tetragonal FeNi6Sb (space group P4/mmm), neutral antisite Sb on the Fe sublattice, 32-atom host supercell, chemical potentials taken from the elemental phases by MS2 (remark: doubtful: it includes the strain energy of another functional's geometry) -> E_f -0.11 eV
monoclinic PtPdSe2S2 (space group P21), neutral vacant Pt site, 24-atom host supercell, chemical potentials taken from the elemental phases by rev-vdW-DF2 -> E_f 1.76 eV
rhombohedral Sn3Si5 (space group R3m), neutral vacant Si site (site 2 of 5), in the silicon-rich limit, using a cell of 32 atoms by RPBE (remark: doubtful: it includes the strain energy of another functional's geometry) -> E_f 1.41 eV
GaAlNP (space group R3m), neutral Ga-on-P antisite, 28-atom cell, from the pure elements by PBE+D4 (remark: doubtful: it includes the strain energy of another functional's geometry) -> E_f 2.86 eV
α-anhydrous magnesium chloride, neutral Mg interstitial, in-plane strain: +2% biaxial, plane: (0001), cell size: 36 atoms, μ_Cl at the Cl-rich limit by LDA (remark: doubtful: it includes the strain energy of another functional's geometry) -> E_f 8.96 eV
hexagonal InAlO3 (space group P63/mmc), neutral interstitial F atom, 30-atom host supercell, chemical potentials taken from the elemental phases by LDA (remark: doubtful: it includes the strain energy of another functional's geometry) -> E_f -1.21 eV
orthorhombic Sn2GeSiO8 (space group Cmm2), neutral vacant Sn site (site 1 of 2), 24-atom host supercell, chemical potentials taken from the elemental phases by WC (remark: doubtful: it includes the strain energy of another functional's geometry) -> E_f 10.35 eV
hexagonal Ge3Si3N8 (space group P-6), neutral vacant N site (next to 3 Si), 28-atom host supercell, chemical potentials taken from the elemental phases by r²SCAN+rVV10 (remark: doubtful: it includes the strain energy of another functional's geometry) -> E_f 6.30 eV
orthorhombic Sn3SiO8 (space group Cmmm), neutral interstitial Li atom, 24-atom host supercell, chemical potentials taken from the elemental phases by PBE+D3 (remark: doubtful: it includes the strain energy of another functional's geometry) -> E_f -0.94 eV
rhombohedral SnSi4C5 (space group R3m), neutral interstitial H atom, 40-atom host supercell, chemical potentials taken from the elemental phases by PBE (remark: doubtful: it includes the strain energy of another functional's geometry) -> E_f 2.03 eV
monoclinic HfZrTi2O8 (space group P2), neutral vacant O site (site 1 of 4), 24-atom host supercell, chemical potentials taken from the elemental phases by WC (remark: doubtful: it includes the strain energy of another functional's geometry) -> E_f 5.97 eV
Cu3Au-type HfRh3, neutral vacant Rh site, in the rhodium-rich limit, using a cell of 32 atoms by PBE -> E_f 2.48 eV
ScGe2SbTe5 (space group P3m1), neutral Sc-on-Ge antisite (site 2 of 2), 36-atom cell, from the pure elements by rev-vdW-DF2 -> E_f -1.92 eV
orthorhombic InAlAsSb (space group Pmm2), neutral Al interstitial, 32-atom host supercell, chemical potentials taken from the elemental phases by PET-OMAD-S (machine-learned potential) -> E_f 1.82 eV
GeSi2N4 (space group Cc), neutral Cu interstitial, 28-atom cell, from the pure elements by PET-OMat-S (machine-learned potential) -> E_f 5.78 eV
Ga2Al3P5 (space group Imm2), neutral P-on-Ga antisite, 30-atom cell, from the pure elements by PBE+D3(BJ) (remark: doubtful: it includes the strain energy of another functional's geometry) -> E_f 2.63 eV
monoclinic HfTaSe3Te (space group Pm), neutral vacant Hf site (next to 3 Se and 3 Te), 24-atom host supercell, chemical potentials taken from the elemental phases by PBE+D3(BJ) -> E_f 3.75 eV
orthorhombic NbWSi4 (space group Cmmm), neutral vacant Si site (next to 3 Nb, 5 Si and 2 W), 36-atom host supercell, chemical potentials taken from the elemental phases by r²SCAN -> E_f 3.05 eV
tetragonal tungsten silicide, neutral interstitial H atom, in the tungsten-rich limit, using a cell of 27 atoms by MACE-MPA-0 (machine-learned potential) -> E_f 1.25 eV
monoclinic LiNiP2O7 (space group C2), neutral vacant O site (site 2 of 4), 33-atom host supercell, chemical potentials taken from the elemental phases by PBEsol -> E_f 1.34 eV
TiSnS3Se (space group P3m1), neutral Se vacancy, 24-atom cell, from the pure elements by LDA (remark: doubtful: it includes the strain energy of another functional's geometry) -> E_f 1.20 eV
S-phase MgCuAl2, neutral interstitial H atom, 32-atom host supercell, chemical potentials taken from the elemental phases by PBEsol -> E_f 0.39 eV
CuAu-I-type Ga2AsSb, neutral interstitial Li atom, biaxially strained by +2.4% in the (001) plane, supercell of 32 atoms, pure-element chemical potentials by PET-OMat-S (machine-learned potential) -> E_f -0.54 eV
hexagonal TaWS4 (space group P-6m2), neutral vacant S site (next to 3 Ta), 24-atom host supercell, chemical potentials taken from the elemental phases by MACE-MPA-0 (machine-learned potential) (remark: doubtful: it includes the strain energy of another functional's geometry) -> E_f 2.18 eV
monoclinic ZrTi2SnTe8 (space group P2/m), neutral vacant Te site (next to 2 Ti and 1 Zr), 24-atom host supercell, chemical potentials taken from the elemental phases by PBE+D3(BJ) -> E_f 1.90 eV
rhombohedral In4Al3GaSe12 (space group R3), neutral vacant In site (site 3 of 4), 40-atom host supercell, chemical potentials taken from the elemental phases by LDA (remark: doubtful: it includes the strain energy of another functional's geometry) -> E_f 4.13 eV
hexagonal HfMoN2 (space group P-6m2), neutral N interstitial, 36-atom host supercell, chemical potentials taken from the elemental phases by PBEsol -> E_f 2.41 eV
cubic Pt7Au (space group Fm-3m), neutral antisite Au on the Pt sublattice (next to 12 Pt), in the gold-rich limit, using a cell of 32 atoms by r²SCAN -> E_f 0.33 eV
rhombohedral CdZnTe2 (space group R3m), neutral vacant Cd site, 28-atom host supercell, chemical potentials taken from the elemental phases by MACE-MPA-0+D3(BJ) (machine-learned potential) -> E_f 1.45 eV
2H-tungsten(IV) sulfide (space group P63/mmc), neutral interstitial O atom, in-plane strain: +2% biaxial, plane: (0001), cell size: 24 atoms, μ_W at the W-rich limit by r²SCAN+rVV10 (remark: doubtful: it includes the strain energy of another functional's geometry) -> E_f 0.09 eV
monoclinic Sn4S5Se3 (space group Cm), neutral Sn interstitial, 24-atom host supercell, chemical potentials taken from the elemental phases by PBEsol -> E_f -0.35 eV
TaNbC2 (space group Pmma), neutral Nb vacancy, 32-atom cell, from the pure elements by PET-OMAD-S (machine-learned potential) -> E_f 5.86 eV